## tetragonal Ta4Te (P4/nmm)
DFT-PBE results
average volume per atom: 20.9 Å3/atom

## orthorhombic AsFeSe (P2_12_12_1)
DFT (r2SCAN) results
average volume per atom: 16.2 Å3/atom

## tetragonal Cl4RbTl (I4_1/a)
hybrid DFT (HSE06) results
computed Eg: 3.80 eV

## cubic CaCu3Fe4O12 (Im-3)
DFT (r2SCAN) results
formation energy: -1.46 eV/atom